DFT results

* AlMe3 adsorbed on fluorinated α-Al2O3(0001), with 15.3 bridging F per nm², adsorbed without dissociation, 0.73/nm²: RPA+rSE@PBEsol//r2SCAN+rVV10 (remark: not checked against measurements; counts from the monomer, though the vapour can be largely dimers) adsorption energy E_ads (negative = exothermic) -0.33 eV
* TaO(NH2)2⁺ → TaO(NH2)⁺ + NH2 (gas phase): ωB97M-V//ωB97X-D3(BJ) (remark: not checked against measurements) ΔE of dissociation at 0 K 4.77 eV
* wurtzite AlN [P63mc], Si on Al's site, charge 0, spin 1/2, about Cs symmetry, nucleus: Si with 4 N at 1.80 to 1.89 Å, part of the defect and with the most spin: r2SCAN on HSE06 geometries (remark: this charge is never the stable one) spin density integrated over the atom's Voronoi cell 0.226 electrons
* WSi2 [I4/mmm], C11b structure, uniaxial [100] tension superimposed on a constant hydrostatic tensile stress of 2 GPa, other stress components relaxed, stress and strain relative to the hydrostatic state: DFT-PBEsol (remark: past the first instability in r2SCAN) true stress at 14.2% elongation 35.2 GPa, true stress at 15% elongation 34.9 GPa, true stress at 15.6% elongation 34.5 GPa, true stress at 16.2% elongation 33.4 GPa, true stress at 17.5% elongation 30.9 GPa